DFT results

titanium phosphide (Ti3P) in P42/n, (110) slab, terminated by 2 Ti over TiP
functional: r2SCAN meta-GGA
local magnetic moment of the topmost Ti atoms: 0.66 μ_B

Mn2RuSn intermetallic in I-4m2, (112) slab, terminated by Mn2RuSn over Mn2RuSn
functional: r2SCAN meta-GGA
local magnetic moment of the topmost Mn atoms: 4.03 μ_B